Compound & System & Functional & Remark & Result \\
\hline
interstitial H in amorphous In-Ga-O with an In/Ga atomic ratio of 1/5 & sample-averaged & r2SCAN + transition-state theory & a learned potential made the glass; the activation energy is too high, to judge by measurements & activation energy E$_{a}$ for diffusion of the defect with charge +1 between 100 and 400 °C 1.33 eV \\
tetragonal (P4mm) BaTiO$_{3}$(001) sandwiched between short-circuited Au(001) electrodes & 16 cation planes thick, ending in TiO2 below and BaO above, fcc Au strained to fit the film, abrupt single-domain model, polarized toward the top interface, planes counted from the interface that the polarization points away from & r2SCAN+rVV10 & not checked against measurements & out-of-plane polar off-centering of cations relative to anions in cation plane 13 0.14 angstrom; out-of-plane polar off-centering of cations relative to anions in cation plane 14 0.14 angstrom; out-of-plane polar off-centering of cations relative to anions in cation plane 15 0.13 angstrom; out-of-plane polar off-centering of cations relative to anions in cation plane 16 0.16 angstrom \\
the aqueous cleavage of the Si-O bond of Si(CH2SiH3)(OH)2-OSiH3 (a cluster model of a low-k film or a silane's monolayer) by HF & 3 further explicit waters, etchant at 1 mol/L, associative path & ωB97M-V/SMD//B3LYP-D4 & this method missed its lab check & E$_{elec}$(RC) rel. to isolated reactants -36.0 kJ/mol; electronic energy change from the isolated reactants to the first TS (silicon–fluorine bond formation and 2 hydrogen transfers) -1.4 kJ/mol; relative electronic energy of the first intermediate (adduct, separated reactants = 0) -15.5 kJ/mol; E$_{el}$(TS2, H transfer) − E$_{el}$(separated reactants) -13.5 kJ/mol; INT2 (adduct) electronic energy relative to infinitely separated reactants -23.7 kJ/mol; third-step (Si–O bond scission) transition-state electronic energy relative to the reactants at infinite separation -17.7 kJ/mol \\
amorphous phase of In-Ga-Zn-O with 4:1:1 cation stoichiometry & In atom (bonded to 5 O at 2.07 to 2.23 Å), quenched structure 4, no defects & LAK on r2SCAN geometries & such values missed their lab check, which had only other elements; a learned potential made the glass & ¹¹⁵In quadrupole coupling C_Q (eQV_zz/h) 339 MHz \\